How well do first-principles methods describe FePS (P21/c)?

### Density
| source | value | notes |
|---|---|---|
| r2SCAN meta-GGA | 5.058 g/cm³ | calculated |
| r2SCAN+rVV10 | 5.03 g/cm³ | calculated |
| experiment | 4.84 g/cm³ | arsenopyrite type, 298 K, X-ray density |

### Band gap
| source | value | notes |
|---|---|---|
| GLLB-SC | 0.93 eV | calculated |
| GGA-PBEsol | 0.64 eV | calculated |
| r2SCAN+rVV10 | 0.69 eV | calculated |
| AM05+SOC | 0.51 eV | calculated |
| GW (G₀W₀@r2SCAN) | 0.87 eV | calculated |
| r2SCAN meta-GGA | 0.67 eV | calculated |
| GW (G₀W₀@HSE06) | 1.33 eV | calculated |
| DFT-LDA | 0.51 eV | calculated |
| B1WC | 1.41 eV | calculated |
| evGW@r2SCAN | 0.90 eV | calculated |
| B3PW91 | 1.79 eV | calculated |
| HSE06 hybrid DFT | 1.22 eV | calculated |
| mTASK | 0.77 eV | calculated |
| TASK | 0.67 eV | calculated |
| experiment | 0.25 eV | arsenopyrite type, ceramic, thermal gap, from resistivity above 500 K, resistivity vs temperature |